Calculated properties

HSE06 hybrid DFT gives CsAgMgTe2 (I-4m2) a calculated VBM–CBM gap of 2.5 eV.